Computed values

| formula | symmetry | measured | method | E_f [eV atom⁻¹] |
|---|---|---|---|---|
| silver gold selenide AgAu₃Se₂ | R3̄m | - | HSE06 | -0.06 |
| KNa2NbO4 | Pc | - | r2SCAN | -2.37 |
| Tl4Ni3Cl10 | I4/mmm | - | r2SCAN+U+rVV10 | -1.08 |
| lithium nickel copper germanide Li₄Ni₃Cu₂Ge₃ | P3m1 | - | r2SCAN | -0.27 |
| NaBF₄ | Pmn2₁ | NaBF4 (Cmcm): formation enthalpy = -1844.7 kJ/mol (298 K) | HSE06 | -3.10 |
| strontium iron nitride SrFe₂N₃ | Cmc2₁ | - | r2SCAN | -0.42 |
| Cs2CoFeO6 | P21/m | - | r2SCAN+U | -1.11 |
| NiCuZn₂ intermetallic | Fm3̄m | - | r2SCAN | -0.17 |
| ordered Hg₀.₅Zn₀.₅S | R3m | - | r2SCANh | -0.60 |
| PbGeF8 | C2/m | - | r2SCANh | -2.31 |
| copper nickel oxide Cu₄Ni₃O₇ | P1 | - | r2SCAN | -0.90 |
| palladium platinum sulfide Pd₂PtS₆ | P2₁/c | - | r2SCAN+rVV10 | -0.35 |